Computed values

In experiments on CoCr0.25Ga0.75 (alloy) at ambient pressure, the saturation moment per atom is 0.35 μB (0 K, quenched, bulk magnetic measurements). Calculations on CrCo4Ga3 (P4/mmm, No. 123) (at 4 GPa) with HISS yield a magnetization M of 0.86 Bohr magnetons per atom. Calculations on CrMnF6 (R-3, No. 148) with DFT-PBEsol yield a magnetization M of 0.13 Bohr magnetons per atom. Calculations on VAu2 (Cmcm, No. 63) (-0.5% biaxial strain in the (001) plane) with DFT-PBEsol yield a magnetization M of 0.00 Bohr magnetons per atom. Calculations on FrCrS2 (R-3m, No. 166) (spins up-up-down-down) with DFT-PBEsol yield a magnetization M of 0.00 Bohr magnetons per atom. With DFT (LDA), we obtain for Y2RuCo3 (R-3m, No. 166) a magnetization M of 0.00 Bohr magnetons per atom. With DFT-r2SCAN, we obtain for MnB4 (Pnnm, No. 58) (+2% biaxial strain in the (100) plane) a magnetization M of 0.15 Bohr magnetons per atom. Calculations on CdFeC2O6 (R-3) (spins ferromagnetic) with r2SCAN+rVV10 yield a magnetization M of 0.40 Bohr magnetons per atom. With SCAN, we obtain for MnFe2Ni5 (Cmmm, No. 65) a magnetization M of 1.59 Bohr magnetons per atom. Calculations on MgV2O4 (I41/amd, No. 141) (at 10 GPa) with DFT-r2SCAN yield a magnetization M of 0.00 Bohr magnetons per atom. With r2SCAN+SOC, we obtain for Fe5Sn (P4/mmm, No. 123) a magnetization M of 2.22 Bohr magnetons per atom. With DFT-r2SCAN, we obtain for RhCo3 (P-6m2, No. 187) (on the lattice of FeCo3) a magnetization M of 1.49 Bohr magnetons per atom. With DFT-PBEsol, we obtain for CdCuO2 (I-42d, No. 122) a magnetization M of 0.23 Bohr magnetons per atom. Calculations on Co2Ni7 (P-31m) with OFR2 yield a magnetization M of 0.88 Bohr magnetons per atom. Calculations on CrMg6 (Fm-3m, No. 225) with AM05 (remark: not the ground state) yield a magnetization M of 0.51 Bohr magnetons per atom. With DFT-r2SCAN, we obtain for IrNiCoCu (P3m1) a magnetization M of 0.80 Bohr magnetons per atom. Calculations on Ti4CoCu (P4/mmm) (-0.5% biaxial strain in the (110) plane) with DFT-PBEsol yield a magnetization M of 0.04 Bohr magnetons per atom. With DFT-PBEsol, we obtain for MnCo3Ga2 (P-3m1) (-1.2% uniaxial strain along [1-100]) a magnetization M of 0.72 Bohr magnetons per atom. With OFR2, we obtain for CrTi2NbN4 (Cm, No. 8) (spins parallel) a magnetization M of 0.24 Bohr magnetons per atom. With DFT-HSE06, we obtain for VWO4 (Pmn21, No. 31) a magnetization M of 0.35 Bohr magnetons per atom. Calculations on CoAg4Al3 (Pm) (on the lattice of CoAg4Cu3) with DFT-HSE06 yield a magnetization M of 0.00 Bohr magnetons per atom. Calculations on Pd2Co3Pt2Ni (I-4m2, No. 119) (+1.5% biaxial strain in the (100) plane) with DFT-r2SCAN yield a magnetization M of 1.09 Bohr magnetons per atom. With DFT-PBEsol, we obtain for Rb2MnFeC6N6 (Fm-3m, No. 225) (+1% uniaxial strain along [111], other dimensions held) a magnetization M of 0.06 Bohr magnetons per atom. Calculations on TiCu2Al (P4/mmm) with v2-sregTM yield a magnetization M of 0.21 Bohr magnetons per atom. Calculations on CrPt5P (P4/mmm, No. 123) with DFT (LDA) yield a magnetization M of 0.46 Bohr magnetons per atom.